compound & symmetry & case & expt. & method & result \\
\hline
Sc2ZnO4 & R3m & at 8 GPa & - & PBEsol & lowest q = 0 optical phonon frequency ν$_{opt}$ (minus sign if imaginary) 89.19 cm^-1; κ$_{L}$ (⊥ c, 300 K) 7.222 W/(m K) \\
ordered In$_{0.5}$Ga$_{0.25}$Al$_{0.25}$Sb & #115 & - & - & BEEF-vdW & lowest q = 0 optical phonon frequency ν$_{opt}$ (minus sign if imaginary) 41.27 cm^-1 \\
AlMn & Pm$\bar{3}$m & under biaxial strain of +2% in the (111) plane, other dimensions fixed & - & SevenNet-l3i5 (machine-learned potential) & lowest q = 0 optical phonon frequency ν$_{opt}$ (minus sign if imaginary) 279.4 cm^-1 \\
Ga$_{5}$As$_{4}$Sb & I$\bar{4}$m2 & using the In$_{5}$As$_{4}$Sb cell parameters & - & r2SCAN & lowest q = 0 optical phonon frequency ν$_{opt}$ (minus sign if imaginary) 49.54 cm^-1 \\
TaWMoP3 & Cm & - & - & PBEsol & lowest q = 0 optical phonon frequency ν$_{opt}$ (minus sign if imaginary) 127.7 cm^-1; λ$_{e}$-ph 0.326; electron mean free path λ (300 K) 7.410 nm \\
Hg$_{3}$S$_{2}$Se & P31m & - & - & Stillinger-Weber (force field) & lowest q = 0 optical phonon frequency ν$_{opt}$ (minus sign if imaginary) 51.37 cm^-1 \\
BaSc2La & P4/mmm & - & - & PBEsol & lowest q = 0 optical phonon frequency ν$_{opt}$ (minus sign if imaginary) 48.96 cm^-1 \\
YLaMg & I4mm & [110], [001] shear strain component = +2.25% & - & PET-MAD-S 1.6 (machine-learned potential) & lowest q = 0 optical phonon frequency ν$_{opt}$ (minus sign if imaginary) 46.36 cm^-1 \\
Ca2ZnO3 & Pnma & - & - & PBEsol & lowest q = 0 optical phonon frequency ν$_{opt}$ (minus sign if imaginary) 76.20 cm^-1; orientationally averaged electronic relative permittivity ε$_{r}$,∞ 4.173; polarization-averaged long-wavelength refractive index 2.043 \\
ZrGeO4 & I41/a & +0.8% biaxial strain in the (100) plane & - & PET-OMAD-S (machine-learned potential) & lowest q = 0 optical phonon frequency ν$_{opt}$ (minus sign if imaginary) 157.6 cm^-1 \\
Mo$_{3}$WS$_{8}$ & P$\bar{6}$m2 & - & - & LDA & lowest q = 0 optical phonon frequency ν$_{opt}$ (minus sign if imaginary) 21.53 cm^-1 \\
Ca2HgNSb & P4/mmm & - & - & PET-MAD-S 1.6 (machine-learned potential) & lowest q = 0 optical phonon frequency ν$_{opt}$ (minus sign if imaginary) 37.76 cm^-1 \\
CoPdO$_{2}$ delafossite & - & uniaxial ε_[1$\bar{1}$00] = +1.5%, ε$_{⊥}$ = 0 & - & MACE-MPA-0 (machine-learned potential) & lowest q = 0 optical phonon frequency ν$_{opt}$ (minus sign if imaginary) 93.47 cm^-1 \\
Hg$_{4}$Se$_{3}$Te & R3m & biaxially strained by +2.4% in the (11$\bar{2}$0) plane & - & Stillinger-Weber (force field) & lowest q = 0 optical phonon frequency ν$_{opt}$ (minus sign if imaginary) 28.47 cm^-1 \\
AsGa2Al2N5 & R3m & - & - & PBEsol & lowest q = 0 optical phonon frequency ν$_{opt}$ (minus sign if imaginary) -82.30 cm^-1 \\
Cu$_{2}$ScCaSi$_{2}$ & P$\bar{3}$m1 & using the CaScCu$_{2}$Ge$_{2}$ cell parameters & - & MACE-MPA-0 (machine-learned potential) & lowest q = 0 optical phonon frequency ν$_{opt}$ (minus sign if imaginary) 92.20 cm^-1 \\
Al$_{4}$CuAg$_{2}$Ir & P3m1 & -1.6% uniaxial strain parallel to [11$\bar{2}$0] & - & r2SCAN & lowest q = 0 optical phonon frequency ν$_{opt}$ (minus sign if imaginary) 44.72 cm^-1 \\
VTa$_{5}$ & Cmmm & biaxially strained by +2.25% in the (010) plane & - & r2SCAN & lowest q = 0 optical phonon frequency ν$_{opt}$ (minus sign if imaginary) 78.07 cm^-1 \\
W$_{2}$GeP & P4mm & - & - & PET-OMAD-S (machine-learned potential) & lowest q = 0 optical phonon frequency ν$_{opt}$ (minus sign if imaginary) 134.1 cm^-1 \\
CdGa4P4Se & R3m & on the lattice of CdGa4As4Se & - & r2SCAN & lowest q = 0 optical phonon frequency ν$_{opt}$ (minus sign if imaginary) 41.60 cm^-1 \\
CuPtLaCa & Amm2 & - & - & SevenNet-0 (machine-learned potential) & lowest q = 0 optical phonon frequency ν$_{opt}$ (minus sign if imaginary) 61.98 cm^-1 \\
CoIrNb & P6$_{3}$/mmc & under 12 GPa pressure & - & PET-OMAD-S (machine-learned potential) & lowest q = 0 optical phonon frequency ν$_{opt}$ (minus sign if imaginary) 121.2 cm^-1 \\
GaNiF$_{6}$ & R$\bar{3}$ & - & - & r2SCAN & lowest q = 0 optical phonon frequency ν$_{opt}$ (minus sign if imaginary) 152.6 cm^-1 \\
Al5AsSb4 & R3m & at 1 GPa & - & PBEsol & lowest q = 0 optical phonon frequency ν$_{opt}$ (minus sign if imaginary) 36.79 cm^-1; direction-averaged lattice contribution to the thermal conductivity at 300 K 25.08 W/(m K); κ$_{L}$ (⊥ c, 300 K) 26.94 W/(m K); mean phonon thermal conductivity κ$_{ph}$ at 300 K, excluding phonon-isotope scattering 25.44 W/(m K) \\
Ti2AlN & P63/mmc & -1% uniaxial strain along [1-100] & - & HSE06 & lowest q = 0 optical phonon frequency ν$_{opt}$ (minus sign if imaginary) 110.2 cm^-1 \\
Sn$_{3}$HfSSe$_{7}$ & P3m1 & - & - & r²SCAN+D3(BJ) & lowest q = 0 optical phonon frequency ν$_{opt}$ (minus sign if imaginary) 14.65 cm^-1 \\
AlGa$_{3}$Ca & I4mm & - & - & PET-OMAD-S (machine-learned potential) & lowest q = 0 optical phonon frequency ν$_{opt}$ (minus sign if imaginary) -33.70 cm^-1 \\
Ga$_{2}$CaO$_{4}$ & Cmcm & using the CaIn$_{2}$O$_{4}$ cell parameters & unstrained Ga2CaO4 (phase not stated): refractive index = 1.778 (at 589 nm, greatest principal value) & r2SCAN & lowest q = 0 optical phonon frequency ν$_{opt}$ (minus sign if imaginary) -271.5 cm^-1; orientationally averaged electronic relative permittivity ε$_{r}$,∞ 4.546; polarization-averaged long-wavelength refractive index 2.132 \\
VCu3 & I4/mmm & on the lattice of VNi3 & - & r2SCAN & lowest q = 0 optical phonon frequency ν$_{opt}$ (minus sign if imaginary) 215.2 cm^-1 \\
PdCo$_{3}$Ni$_{2}$ & P$\bar{6}$m2 & under biaxial strain of -1.5% in the (11$\bar{2}$0) plane, other dimensions fixed & - & PET-OMat-S (machine-learned potential) & lowest q = 0 optical phonon frequency ν$_{opt}$ (minus sign if imaginary) 73.71 cm^-1 \\
LiCsTe & P$\bar{6}$m2 & - & - & MACE-MPA-0 (machine-learned potential) & lowest q = 0 optical phonon frequency ν$_{opt}$ (minus sign if imaginary) 56.15 cm^-1 \\
PdSrSb & P$\bar{6}$m2 & +3% uniaxial strain parallel to [1$\bar{1}$00] & - & PBEsol & lowest q = 0 optical phonon frequency ν$_{opt}$ (minus sign if imaginary) 90.71 cm^-1 \\